| Formula | System | Functional | Remark | Result |
|---|---|---|---|---|
| Cl-passivated Si(111) | reaction AsH3(g) + Cl* → AsH2* + HCl(g) (exchange with a surface group; the two bonds swap partners) at a surface Si atom, 1.15 nm² cell | transition-state theory on HSE06-D3(BJ)//r2SCAN+rVV10 with a ωB97M-V cluster correction | not checked against measurements | base-10 logarithm of the forward reaction rate (s⁻¹ per vacant site) for the gaseous reactant at 1 Torr and 400 °C -16.7; base-10 logarithm of the forward reaction rate (s⁻¹ per vacant site) for the gaseous reactant at 1 Torr and 600 °C -12.4; base-10 logarithm of the forward reaction rate (s⁻¹ per vacant site) for the gaseous reactant at 1 Torr and 800 °C -9.6; base-10 logarithm of the forward reaction rate (s⁻¹ per vacant site) for the gaseous reactant at 1 Torr and 1000 °C -7.7 |
| α-quartz SiO2(0001) with 9.7 F per nm² | etch step (*O)SiF3 + HF(g) → *OH + SiF4(g) (HF breaking the last Si-O back bond; once the site has reacted with 1 HF), 1.44 nm² cell | transition-state theory on HSE06-D3(BJ)//r2SCAN+rVV10 with a ωB97M-V cluster correction | r2SCAN+rVV10 missed its lab check on barriers | base-10 logarithm of the reaction rate in s⁻¹ per unoccupied site, starting from the gaseous reactant at 1 Torr and 25 °C -14.2; base-10 logarithm of the reaction rate in s⁻¹ per unoccupied site, starting from the gaseous reactant at 1 Torr and 250 °C -7.3; base-10 logarithm of the reaction rate in s⁻¹ per unoccupied site, starting from the gaseous reactant at 1 Torr and 600 °C -3.6; log10 of the forward rate constant (s⁻¹) at 25 °C, starting from the adsorbed reactant -8.3; log10 of the forward rate constant (s⁻¹) at 250 °C, starting from the adsorbed reactant -0.1 |